First-principles data

SCAN gives NiCu2Al in P2/m a density of states within about 0.2 eV of the Fermi energy of 0.431 states/eV per atom and an average Fermi velocity of 5.613 10⁵ m/s.